DFT results

At the rev-vdW-DF2 level, dmpd adsorbed on Ru(10-11) (dmpd: 2,4-dimethylpentadienyl) shows a shortest bond from adsorbate C to surface Ru of 2.13 Å, a shortest bond from adsorbate H to surface Ru of 1.92 Å, a longest C-H bond length within the adsorbate of 1.17 Å and a longest C-C bond length within the adsorbate of 1.51 Å.